Computed values

Compound  Symmetry  Functional  Remark  Formation energy [eV/atom]
RbAgC2  P42/mmc  LDA  doubtful: it relaxed to a cell whose proportions differ from the given one's by over 8%  0.50
CoNiSi  P63/mmc  SevenNet-l3i5 (machine-learned potential)  -  -0.48
HfPdBi  P-62m  LDA  doubtful: it includes the strain energy of another functional's geometry  -0.24
CaMg2CdSe4  Fmmm  r2SCAN  -  -1.42